Calculations on Sr3PbNiO6 [R-3c] with r²SCAN+U yield a Bader partial charge averaged over Sr sites of 1.59 e, a Bader partial charge averaged over Pb sites of 1.91 e, a Bader partial charge averaged over Ni sites of 1.22 e and a Bader partial charge averaged over O sites of -1.32 e.
With r²SCAN+rVV10, we obtain for CuIn2AsSe2 [I-4m2] a Bader partial charge averaged over Cu sites of 0.41 e, a Bader partial charge averaged over In sites of 0.97 e, a Bader partial charge averaged over As sites of -0.83 e and a Bader partial charge averaged over Se sites of -0.76 e.
With DFT-r2SCAN, we obtain for Na8SnSi6O18 [R-3m] a Bader partial charge averaged over Na sites of 0.89 e, a Bader partial charge averaged over Sn sites of 2.70 e, a Bader partial charge averaged over Si sites of 3.32 e and a Bader partial charge averaged over O sites of -1.65 e.
With DFT-r2SCAN, we obtain for HfZr2NbN4 [P2/m] a Bader partial charge averaged over Hf sites of 2.14 e, a Bader partial charge averaged over Zr sites of 1.98 e, a Bader partial charge averaged over Nb sites of 1.69 e and a Bader partial charge averaged over N sites of -1.95 e.